Calculated properties

compound & symmetry & system & functional & remark & result \\
\hline
Cd2MgZn3S6 & P1 & - & HSE06 & doubtful: it includes the strain energy of another functional's geometry & ΔE_mix vs. Cc CdZn2S3 and Cc CdMg2S3 3.245 meV atom⁻¹ \\
ZnSiN2 & I-42d & +1% biaxial strain in the (110) plane & GAM & - & calculated E_gap 3.52 eV \\